According to DD-RSH-CAM with spin-orbit coupling, wurtzite CdS has a computed band gap of 2.76 eV. In experiments on CdS (P63mc), the band gap is 2.53 eV (298 K).

At the DFT-r2SCAN level, the Y-Mg-Cu compound YMg4Cu (space group Cmmm) shows a computed band gap of 0.00 eV.

At the DFT-HSE06 level, ordered In0.75Ga1.25O3 (space group Ia-3d) shows a computed band gap of 3.39 eV.

At the DD-r²SCANH with spin-orbit coupling level, magnesium zinc sulfide (Mg2ZnS3) (space group Cmc21) shows a computed band gap of 5.14 eV.

According to DFT-r2SCAN, the Tb-Cu-Hg compound TbCu4Hg (space group F-43m) (remark: 4f levels left out) has a computed band gap of 0.00 eV.

According to G0W0 with spin-orbit coupling, ordered GaSb0.75P0.25 (space group I-42m) has a computed band gap of 0.96 eV.

According to DFT-HSE06, K2SnB2O6 (space group R-3m) has a computed band gap of 4.31 eV.

According to r²SCAN+rVV10, LaNb3O9 (space group C2/m) has a computed band gap of 2.29 eV. As measured, LaNb3O9 (perovskite) has a band gap of 3.22 eV.

According to r²SCANh, Zn2Na2Si2O7 (space group Ama2) has a computed band gap of 5.02 eV.

At the DFT-HSE06 level, Al2ZnGeN4 (space group I-42m) shows a computed band gap of 4.23 eV.

According to DFT-HSE06, InZn2SbN4 (space group Pmn21) has a computed band gap of 1.43 eV.

According to r²SCAN+rVV10, Sc2GeI2 (space group R-3m) has a computed band gap of 0.16 eV.